Calculated properties

Task: estimate the PBEsol result for Ba substituting for Ac in RbNa2AcI6 in R3 (1 in 4).
Answer: total magnetic moment per cell 1 Bohr magnetons and maximum site-projected spin moment 0.167 Bohr magnetons

Task: estimate the r²SCAN result for a neutral Zr vacancy defect (site 2 of 3) in Zr3Ta2AlC2 in P3m1 (32 atoms per supercell).
Answer: DOS within ~0.4 eV of EF 0.670 states/eV per atom

Q: What does r²SCAN give for a Mn-for-Si substitution in FeSi-type RuSi (1/16 substitution)?
A: The total magnetic moment per cell is 3 Bohr magnetons and the maximum site-projected spin moment is 3.530 Bohr magnetons.

Task: estimate the HSE06 result for ordered Hg0.5Zn0.5S in Cm.
Answer: ΔHf -0.60 eV atom⁻¹

Task: estimate the HSE06+D3 result for Hf2S3Te in C2/m.
Answer: calculated Eg^dir 0.690 eV

Task: estimate the MACE-MPA-0 (machine-learned potential) result for an Al-for-Sn substitution (site 3 of 3) in BaSn3S4 in Pm (1/12 substitution).
Answer: ΔE_sub -0.47 eV

Task: estimate the v2-sregTM result for the (110) surface of MgSc2Ir in Fm-3m (7.0 Å thick layer).
Answer: WF 4.05 eV

Task: estimate the r²SCAN result for HfCr2Al5 in C2/m.
Answer: DOS within ~0.4 eV of EF 0.585 states/eV per atom